When trigonal GST427 is calculated with r2SCAN+D4, the modulus of elasticity in shear is 27 GPa and the modulus of elasticity is 66 GPa.